## Sc₂AsSb [P6₃/mmc], neutral lithium interstitial (Liᵢ), simulation box of 32 atoms
GGA-PBEsol results
density of states within about 0.4 eV of the Fermi level: 0.356 states/eV per atom

## Ca₂PtAuN [P4/mmm]
rev-vdW-DF2 results
density of states within about 0.4 eV of the Fermi level: 0.440 states/eV per atom